* YTiMoIr$_2$ in I-4m2: PET-OMAD-S (machine-learned potential) cell volume per atom 18.9 Å³/atom